With r²SCAN ΔSCF on r²SCAN+rVV10 geometries, we obtain for a surface W atom (bonded to 10 W, and to 3 C of the adsorbate; 0.1 Å above the adsorbate-free surface's top heavy atom) beside reacted hexafluorobutadiene (split into 3 × F (on W) and C4F3 (on W)) on clean W(110) (adsorbate coverage of 0.88 per nm²) (remark: its lab check passed, but had no case like this; other products may be lower) a W 4f7/2 binding energy (referenced to the Fermi level, calibrated to one measured line) of 31.41 eV, a W 4f7/2 core-level shift with respect to the substrate line of 0.01 eV, an initial-state W 4f7/2 chemical shift referenced to the substrate signal of 0.10 eV and a W 4f7/2 final-state shift vs. the substrate line of -0.09 eV.